Simulation summary

the gas-phase dissociation c-C6H12 → C6H11 (SMILES [CH]1CCCCC1) + H (parent molecule: cyclohexane) was studied in ωB97M-V//ωB97X-D3(BJ) (remark: not checked against measurements), where its ΔE_diss(0 K) equals 4.17 eV. Within dielectric-dependent range-separated hybrid r2SCAN, an isolated Ti adatom on a freestanding 2H-phase WS2 monolayer biaxially stretched by 4% (remark: such values missed their lab check) is found to have an ε(2+/+) − E_v of 0.17 eV, an E_c − ε(2+/+) of 1.74 eV, a vacuum-referenced (+2/+1) charge transition level of -6.00 eV, an ε(+/0) − E_v of 0.80 eV, an E_c − ε(+/0) of 1.11 eV and a vacuum-referenced (+1/0) charge transition level of -5.37 eV.